DFT results

Formula; Space group; Theory; Density [g/cm³]; Signed distance to the hull of all other phases (positive above) [meV atom⁻¹]; E_coh [eV atom⁻¹]
SiBN₂; P2₁/c; DFT (r2SCAN); 2.53; 132; 6.23
NbMg₂La₃O₉; P3̄m1; DFT (r2SCAN); 6.22; 91; 6.47